[HSE06+D3(BJ)] O vacancy near the interface between amorphous HfO2 and monolayer WSe2, HfO2 on top, 2.0 Å into the amorphous HfO2 from interface 2, at a site bonded to 3 Hf (remark: one site in one model; this method missed its lab check): isotropic 177Hf hyperfine parameter at the most spin-polarized atom in charge state +1 = 150.9 MHz
[r2SCAN with HSE06 band edges] tetragonal zirconium orthosilicate (I4_1/amd, No. 141), Ir_Zr center (remark: spin-orbit coupling matters here, and is left out; less sure for a partly filled d or f shell; the host's gap may be too narrow): (-1/-3) transition level above the valence band = 4.99 eV, (-1/-3) transition level below the conduction band = 1.46 eV
[scalar-relativistic CCSD(T)] an isolated pair of neutral B and V atoms, lowest electronic state found, relative to the separate atoms (remark: not checked against measurements; less sure, as one determinant describes the pair poorly): energy relative to the separated atoms at R = 0.9 Å = 31.42 eV
[r2SCAN-D4//ωB97X-D3(BJ)] gas-phase negative ion formation via e⁻ + AlH(NH2)2 → Al(NH2)2 + H⁻ (remark: not checked against measurements): thermodynamic threshold (T = 0 K) = 2.87 eV
[RPBE//rev-vdW-DF2] C2H5* ⟶ C2H4* + H* at the Si-terminated (011) facet of PtSi (lattice constants b < a < c) (remark: not checked against measurements): ΔrE for separately adsorbed species = -0.13 eV
[PBEsol (partly with r2SCAN force constants) + T-matrix] wurtzite aluminium nitride (P6_3mc, No. 186), As_N center, charge +1, 1 unpaired electron (remark: not checked against measurements; the defect's scattering is probably a little low; a weak resonance can come from the cell's size; leaves out scattering by the defect's spin or reorientation; from a small supercell, whose images affect the defect strongly; sensitive to a small gap between the defect's levels): phonon-scattering resonance frequency f_res = 3.2 THz
[B3LYP-D4/C-PCM with no outer waters] [Au(C2H4O2)(OH)(H2O)2]²⁺(aq), square planar, singlet, ligand bound by 1 carboxyl O, protonated at carboxyl O; ligand, in any protonation state: acetate: d(O–H) of the most positively charged hydrogen = 0.980 Å, ZPE correction = 337.6 kJ/mol, number of atoms coordinated to Au = 4
[scalar-relativistic LDA] isolated neutral Zr–Au diatomic system, lowest electronic state found, relative to the separate atoms (remark: not checked against measurements): energy relative to the separated atoms at R = 0.35 Å = 10601.4 eV, energy relative to the separated atoms at R = 0.4 Å = 7292.4 eV, energy relative to the separated atoms at R = 0.45 Å = 5100.2 eV, energy relative to the separated atoms at R = 0.5 Å = 3617.8 eV, energy relative to the separated atoms at R = 0.6 Å = 1958.9 eV, energy relative to the separated atoms at R = 0.7 Å = 1138.1 eV
[r2SCAN] cubic titanium mononitride (Fm-3m, No. 225), Cl substituting for N at the unstable stacking fault for 1/2[1-10] slip on (110) (remark: not checked against measurements): ΔE_seg (site adjacent to the fault plane, nearest position, negative = segregation favored) = -0.855 eV
[optB88-vdW//rev-vdW-DF2] reaction MoO2I2(g) + 4 BH3(g) → Mo(s) + 2 BH2OH(g) + 2 BH2I(g) + H2(g) (remark: this method missed its lab check, putting depositions too far uphill): electronic energy change of the reaction, ΔE = -3.38 eV, Gibbs free energy change at 200 °C for gaseous reactants and products each at 1 bar = -3.15 eV, Gibbs free energy change at 300 °C for gaseous reactants and products each at 1 bar = -3.15 eV, Gibbs free energy change at 400 °C for gaseous reactants and products each at 1 bar = -3.14 eV
[r2SCAN] a-InGaZnO4, O atom (neighbours Ga at 1.87 Å (which has 3 O), In at 2.10 Å (5 O), Zn at 2.10 Å (5 O), Ga at 2.11 Å (5 O); 3.08 Å from the defect) at an O vacancy (charge +1; the missing O was bonded to 2 Ga and 1 Zn; nearest metals Ga at 1.7 Å, Zn at 1.9 Å, In at 2.8 Å, Ga at 2.8 Å and In at 3.4 Å) (remark: a learned potential made the glass; this form is never the stable one in HSE06): site-projected s spin magnetisation (PAW sphere) = 0.004 electrons, p-orbital spin population in the atom's PAW sphere = 0.057 electrons
[rev-vdW-DF2] CH3NH2* → CH2NH2* + H* on the Si-terminated tetragonal WSi2(112) surface (remark: not checked against measurements): ΔrE for separately adsorbed species = -0.04 eV